{"formula": "(100) AlScPAs surface", "sg": "Pmn21, #31", "case": "8.2 Å thick", "xc": "GGA-PBEsol", "remark": "doubtful: the cells may differ in a second way, such as a distortion that only some of them made, so their differences needn't come from the stated change", "specific surface energy [J m⁻²]": 0.45}
{"formula": "(11-20) AlAg surface", "sg": "P-6m2, #187", "case": "5.9 Å thick", "xc": "GGA-PBEsol", "remark": "doubtful: it includes the strain energy of another functional's geometry", "specific surface energy [J m⁻²]": 1.00}
{"formula": "(100) α-diplatinum silicide surface", "case": "5.9 Å thick", "xc": "GGA-PBEsol", "specific surface energy [J m⁻²]": 1.80}
{"formula": "PtCoO2", "sg": "R-3m", "case": "(11-20) surface, 8.4 Å film", "xc": "PET-OMat-S (machine-learned potential)", "specific surface energy [J m⁻²]": 1.34}
{"formula": "Li2O", "sg": "Fm-3m", "case": "(111) surface, 13.2 Å film", "xc": "rigid-ion Morse (force field)", "specific surface energy [J m⁻²]": 0.65}
{"formula": "TlAlPAs", "sg": "P3m1", "case": "(11-20) surface, 8.2 Å film", "xc": "GGA-PBEsol", "specific surface energy [J m⁻²]": 0.43}
{"formula": "(11-20) CdSnTe2 surface", "sg": "R-3m, #166", "case": "6.5 Å thick", "xc": "GGA-PBE", "remark": "doubtful: it includes the strain energy of another functional's geometry", "specific surface energy [J m⁻²]": 0.30}
{"formula": "(11-20) ordered Cd0.5Hg0.5BeS2 surface", "sg": "P3m1, #156", "case": "7.5 Å thick", "xc": "r2SCAN+D3(BJ)-ATM", "remark": "doubtful: it includes the strain energy of another functional's geometry", "specific surface energy [J m⁻²]": 0.23}
{"formula": "tetrataenite (FeNi)", "case": "(110) slab, 5.3 Å thick", "xc": "GGA-PBEsol", "remark": "doubtful: it includes the strain energy of another functional's geometry", "specific surface energy [J m⁻²]": 2.75}
{"formula": "nickeline (nickel monoarsenide)", "case": "(11-20) slab, 3.6 Å thick", "xc": "GGA-PBE", "specific surface energy [J m⁻²]": 0.55}
{"formula": "plumbous chloride (PbCl2)", "sg": "Fm-3m, #225", "case": "(110) slab, 12.2 Å thick", "xc": "RPBE", "remark": "doubtful: it includes the strain energy of another functional's geometry", "specific surface energy [J m⁻²]": 0.04}
{"formula": "(11-20) CoRh surface", "sg": "R-3m, #166", "case": "3.9 Å thick", "xc": "GGA-PBEsol", "specific surface energy [J m⁻²]": 2.67}
{"formula": "(100) MnP-type iridium monosilicide surface", "sg": "Pnma, #62", "case": "5.6 Å thick", "xc": "r²SCAN", "remark": "doubtful: it includes the strain energy of another functional's geometry", "specific surface energy [J m⁻²]": 2.73}
{"formula": "(010) ordered Sn0.5Si0.5O2 surface", "sg": "Cmmm, #65", "case": "6.4 Å thick", "xc": "LAK", "remark": "doubtful: it includes the strain energy of another functional's geometry", "specific surface energy [J m⁻²]": 1.23}
{"formula": "Ge2N2O", "sg": "Cmc21", "case": "(010) surface, 8.8 Å film", "xc": "SevenNet-0 (machine-learned potential)", "specific surface energy [J m⁻²]": 1.46}
{"formula": "(11-20) ZnMnOS surface", "sg": "P3m1, #156", "case": "5.5 Å thick", "xc": "PET-OMat-S (machine-learned potential)", "specific surface energy [J m⁻²]": 0.52}
{"formula": "(110) ordered Nb0.5Ta0.5C surface", "sg": "P4/mmm, #123", "case": "6.7 Å thick", "xc": "MACE-MPA-0 (machine-learned potential)", "specific surface energy [J m⁻²]": 1.81}
{"formula": "(110) 3C-aluminium nitride surface", "case": "9.3 Å thick", "xc": "PBEsol+D3(BJ)", "remark": "doubtful: it includes the strain energy of another functional's geometry", "specific surface energy [J m⁻²]": 2.86}
{"formula": "(11-20) ordered Mg0.25Zn0.75O surface", "sg": "R-3m, #166", "case": "7.6 Å thick", "xc": "PET-OMAD-S (machine-learned potential)", "specific surface energy [J m⁻²]": 1.75}
{"formula": "wurtzite MgTe", "sg": "P63mc", "case": "(11-20) surface, 20.5 Å film", "xc": "r²SCAN", "remark": "doubtful: it includes the strain energy of another functional's geometry", "specific surface energy [J m⁻²]": 0.36}
{"formula": "(11-20) Sn2GeSeTe2 surface", "sg": "P3m1, #156", "case": "6.5 Å thick", "xc": "GGA-PBE", "specific surface energy [J m⁻²]": 0.30}
{"formula": "(001) α-cristobalite germanium(IV) oxide surface", "case": "9.1 Å thick", "xc": "GGA-PBEsol", "remark": "doubtful: it includes the strain energy of another functional's geometry", "specific surface energy [J m⁻²]": 1.54}
{"formula": "(10-10) TiHf2N3 surface", "sg": "P-3m1, #164", "case": "10.9 Å thick", "xc": "GGA-PBE", "specific surface energy [J m⁻²]": 2.56}
{"formula": "(110) tetragonal tungsten silicide surface", "sg": "I4/mmm, #139", "case": "4.6 Å thick", "xc": "GGA-PBEsol", "remark": "doubtful: it includes the strain energy of another functional's geometry", "specific surface energy [J m⁻²]": 2.51}